DFT results

DD-PBE0 on HSE06 geometries gives an Al-for-Zr substitution complexed with a F-for-O substitution (AlZr–FO) in monoclinic zirconium(IV) oxide (space group P2₁/c) (charge +1, spin 1/2, on the O site with 3 Zr at a mean 2.09 Å, about C1 symmetry, nucleus: Zr with 7 O at 2.03 to 2.32 Å, 2.13 Å from the atom with the most spin) (remark: a lower, rearranged state exists; the isotropic part lacks core polarization) a b(⁹¹Zr) (axial hf coupling, A∥ = a + 2b) of 0.55 MHz.
PBEsol on HSE06 geometries predicts that an Al-for-Hf substitution complexed with the H interstitial (Al_Hf–Hᵢ) in ordered Hf₀.₅Zr₀.₅O₂ (space group Pc) (polar orthorhombic phase, Hf and Zr in alternate (001) planes, charge +1, spin 1/2, about C1 symmetry, nucleus: Zr with 7 O at 2.04 to 2.29 Å, 2.28 Å from the atom with the most spin) (remark: a lower, rearranged state exists; the isotropic part lacks core polarization) has a b(⁹¹Zr) (axial hf coupling, A∥ = a + 2b) of -0.01 MHz.
r2SCAN on HSE06 geometries predicts that a vacant O site complexed with the H interstitial (Va_O–Hᵢ) in zirconium(IV) silicate (space group I4₁/amd) (charge 0, spin 1/2, about Cs symmetry, nucleus: Zr with 7 O at 2.09 to 2.30 Å and 1 H at 2.36 Å, 3.76 Å from the atom with the most spin) (remark: hardly checked against measurements for such a metal; this charge is never the stable one; the orbital term is left out, and may be large; the isotropic part lacks core polarization; in a test radical the isotropic part was over 25% off the all-electron value) has a b(⁹¹Zr) (axial hf coupling, A∥ = a + 2b) of 7.33 MHz.